Calculated properties

formula; symmetry; functional; E_form [eV per atom]; expt.
La₄AsSe₃; Pm3̄m; r²SCAN+rVV10; -2.20; -
CaLaZnIn; F4̄3m; DFT (r2SCAN); -0.48; -
CaNi₆B₄; P3̄m1; DFT (r2SCAN); -0.29; -
Ba₂RhO₃F; P4/nmm; DFT (r2SCAN); -2.47; -
Nd5Tl3; I4/mcm; DFT (r2SCAN); -0.46; -
YFe4Al8; I4/mmm; DFT (r2SCAN); -0.38; -
K3NaNp2Te6; C2/m; r²SCAN+rVV10; -1.25; -
kalicinite (potassium bicarbonate); -; r²SCAN+rVV10; -1.66; formation enthalpy -966 kJ/mol, or -1.67 eV/atom (monoclinic)
TaMn₃Ni₁₂; P4/mmm; DFT (r2SCAN); -0.23; -
Zr₂TiIn; P4/mmm; DFT (r2SCAN); -0.25; -
Li₂MnHf₂Se₆; C2/m; DFT (r2SCAN); -1.41; -
BaSr₄Pd₂; Ima2; DFT (r2SCAN); -0.34; -
Ag₂ZnF₅; Cmcm; DFT (r2SCAN); -1.69; -
Mg₃Pd₂In₉; Immm; DFT (r2SCAN); -0.18; -
Zr2Ga2Al; Fdd2; DFT (r2SCAN); -0.68; -
Ag₆Al₅; Cm; DFT (r2SCAN); -0.01; -
Sr₈In₂Ga; C2/m; DFT (r2SCAN); -0.34; -
Ni₂ZnP₂; C2/m; DFT (r2SCAN); -0.34; -
Ca₃FeScSi₃O₁₂; Ia3̄; r²SCAN+U; -3.26; -
LaScMgIn; F4̄3m; DFT (r2SCAN); -0.35; -
CaCrF₅; P2₁/c; r²SCAN+U; -3.56; -
ErCuP₂; Pnma; DFT (r2SCAN); -1.00; -
CeAg₃Cl₈; R3̄m; r²SCAN+rVV10; -1.30; -
In11Sb3O24; P1; DFT (r2SCAN); -1.77; -